First-principles data

Task: estimate the RPBE ΔSCF on r2SCAN+rVV10 geometries result for a surface Co atom (bonded to 2 H and 9 Co; 0.1 Å above the adsorbate-free surface's top heavy atom) beside reacted Si2H6 (split into H4Si2 (on Co) and 2 × H (on Co)) on adsorbate-free Co (0001) facet (coverage 1.19 per nm²) (remark: its lab check passed, but had no case like this; other products may be lower; about the mean of a spin-split line).
Answer: ΔBE(Co 2p3/2) vs. the substrate peak -0.15 eV

Task: estimate the r2SCAN ΔSCF on r2SCAN+rVV10 geometries result for an O atom (in C3H5O2; bonded to C, and to Al of the surface) of reacted EtCOOH (split into C3H5O2 (on Al) and H (on O)) on bare α-Al$_2$O$_3$ (0001) substrate (coverage 0.73 per nm²) (remark: not checked against measurements; other products may be lower).
Answer: core-level O 1s binding-energy shift (relative to O bonded to C in gaseous EtCOOH) -0.57 eV, initial-state part of the O 1s shift (relative to O bonded to C in gaseous EtCOOH) 0.53 eV and final-state (screening) part of the O 1s shift (relative to O bonded to C in gaseous EtCOOH) -1.10 eV

Q: What does PBEsol + Boltzmann transport with a constant mean free path give for La$_2$Rh$_2$Cd (space group P4/mbm, tetragonal) (r2SCAN structure) (remark: the same calculation in r2SCAN missed its lab check)?
A: The apparent charge-carrier density from the modulus of the mean Hall constant at 295 K is 1.69 ×10²² cm⁻³ and the Hall mobility per nm of mean free path at 295 K is 1.56 cm²/Vs.

Task: estimate the PBEsol ΔSCF on r2SCAN geometries result for B on Si's site next to interstitial C in 4H-SiC (space group P63mc) (4H polytype, charge -1, on the Si site with 4 C at 1.88 to 1.89 Å, atom: C with 1 B at 1.57 Å and 3 Si at 1.83 to 1.93 Å, 1.6 Å from the defect) (remark: such values missed their lab check).
Answer: C 1s BE shift referenced to the same crystallographic site in the pristine host -0.71 eV and C 1s core-level binding energy shift relative to the average over C sites in the perfect crystal -0.68 eV

Task: estimate the DFT (r2SCAN) result for a freestanding [10-10]-oriented nanowire, 1.23 nm in diameter, of TaN (space group P-6m2, hexagonal) (56 atoms per repeat, as Ta28N28) (remark: magnetic here, unlike the bulk, perhaps spuriously; another spin state competes).
Answer: highest atom-resolved magnetic moment 0.31 Bohr magnetons, minimum local magnetic moment (negative if antiparallel to the largest) -0.20 Bohr magnetons and sum of local magnetic moments per 56-atom cell 1.87 Bohr magnetons

Task: estimate the DFT (r2SCAN) result for interstitial Fe ($\mathrm{Fe_{i}}$) diffusion in InGaZnO$_4$ (space group P2/m, monoclinic) (with its cations ordered, path: the lowest for long-range travel along one line, charge +2) (remark: a rival form or path lies close; the supercell may bias an open shell's anisotropy; not checked against measurements).
Answer: dE_m/dε for in-plane biaxial strain, (001) plane (ε > 0 in tension) -16 meV/% and slope of the hopping barrier versus tensile strain for uniaxial loading along [100] -34 meV/%

Q: What does PBE0-D3(BJ)//ωB97X-D3(BJ) give for gaseous IrCl2(NH2) (name: amidodichloroiridium) (remark: not checked against measurements)?
A: The vertical ionization potential is 8.54 eV, the adiabatic ionisation potential (AIP) is 8.47 eV, the electron affinity (vertical) is 1.57 eV, the EA (adiabatic) is 2.26 eV and the first VDE of the corresponding monoanion is 2.68 eV.

Q: What does DD-r2SCAN give for Ta substituting for Hf ($\mathrm{Ta_{Hf}}$) in ferroelectric orthorhombic HfO$_2$ (in its lowest form at each charge) (remark: not checked against measurements)?
A: The acceptor ionization energy (0/-1) is 5.55 eV, the pressure dependence of the (0/-1) level above E$_V$, d(E$_T$ − E$_V$)/dP is 23 meV/GPa and the pressure coefficient of E$_C$ − ε(0/-1) is -11 meV/GPa.

Task: estimate the transition-state theory on r2SCAN+rVV10 result for the etch step *CuCl + *Cl → CuCl2(g) (the Cu is an adatom, and takes Cl from the terrace) on Cu(100) with 1.0 Cl per nm² on its terrace (1.01 nm² cell) (remark: not checked against measurements; a higher saddle may lie on the way; the products lie above the transition state).
Answer: log10 of the barrier-crossing rate constant in s⁻¹ at 25 °C 9.6, log10 of the barrier-crossing rate constant in s⁻¹ at 250 °C 11.0 and log10 of the barrier-crossing rate constant in s⁻¹ at 600 °C 11.7

Q: What does r2SCAN-D4/SMD//B3LYP-D4 give for the oxidation of the Si-Ge bond in the SiGe cluster model Si(GeH$_3$)$_2$F-GeH$_3$ by aqueous peracetic acid (3 further explicit waters, etchant at 1 mol/L, multistep oxidation) (remark: this method missed its lab check; in ωB97M-V/SMD it lies below a neighboring minimum, so is no barrier from that side)?
A: The ΔG‡(TS1) vs. separated reactants (Si–O formation + H transfer, 25 °C) is 38.8 kJ/mol.

Q: What does LAK + Landauer transport give for the Σ27 (115)[1-10] symmetric tilt grain boundary in bcc Mo (remark: the same calculation in r2SCAN missed its lab check)?
A: The ASR (area-specific resistance) is 0.861 fΩ m², the R̄ is 50.6 % and the conductance per area from the Landauer formula is 0.5883 ×10¹⁵ S/m².

Task: estimate the r2SCAN molecular dynamics result for the recoil ejection of SiCl3 from the surface of (111)-oriented Si slab with one Si-H bond per top atom, to which 5.2 HCl per nm² is then added (kick along the outward normal to the group SiCl3 as a whole, which has 1 Si-Si bond to the surface and whose Si lies 1.72 Å below the highest atom, 1.15 nm² cell at 0 K, one trajectory after a recoil of 6.102 eV).
Answer: maximum pull-back force F$_{max}$(SiCl$_3$) 1.98 eV/Å, SiCl$_3$ rise at max. force 1.88 Å, outgoing polar angle θ$_{out}$ of SiCl$_3$(SiH$_2$) at the point of escape 44 °, parallel kinetic energy E$_∥$ of SiCl$_3$(SiH$_2$) on clearing the surface 0.32 eV, kinetic part of the SiCl$_3$(SiH$_2$) rovibrational energy at escape 0.58 eV and slab kinetic energy as SiCl$_3$(SiH$_2$) clears the surface 0.71 eV